compound	system	functional	remark	result
a free-standing (201) film of 5 cation layers cut from antipolar orthorhombic (Pbca) HfO2	indexed on a 10.0 × 5.2 × 5.0 Å cell, bare	r2SCAN+rVV10	this method missed its lab check; it may have no barrier to the lower form; only metastable	change from the bulk in the spacing between cation layers 1 and 2 (counted from the face with the higher vacuum level) -23.0 %; change from the bulk in the spacing between cation layers 2 and 3 (counted from the face with the higher vacuum level) 13.5 %; change from the bulk in the spacing between cation layers 3 and 4 (counted from the face with the higher vacuum level) -2.6 %; change from the bulk in the spacing between cation layers 4 and 5 (counted from the face with the higher vacuum level) -5.4 %
free-standing (111) slab of polar orthorhombic (Pca21) Hf₀.₅Zr₀.₅O₂ with 4 cation layers	c-axis polarization, plane-by-plane Hf/Zr alternation, 1 extra F⁻ on the + surface and as many F in place of O on the − surface per 45 Å² cell	r2SCAN+rVV10	not checked against measurements	change from the bulk in the spacing between cation layers 1 and 2 (counted from the polarization's positive face) 0.2 %; change from the bulk in the spacing between cation layers 2 and 3 (counted from the polarization's positive face) 0.0 %; change from the bulk in the spacing between cation layers 3 and 4 (counted from the polarization's positive face) -0.4 %
freestanding (010)-oriented antipolar Pbca ZrO₂ thin film with a thickness of 6 cation layers	indexing cell: 10.1 × 5.3 × 5.1 Å, surface substitution: O → 2 F, count on each face: 2 per 51 Å² cell	r2SCAN+rVV10	not checked against measurements	change from the bulk in the spacing between cation layers 1 and 2 (counted from the surface, mean of both faces) -1.2 %; change from the bulk in the spacing between cation layers 2 and 3 (counted from the surface, mean of both faces) 0.3 %; change from the bulk in the spacing between cation layers 3 and 4 (counted from the surface, mean of both faces) -0.2 %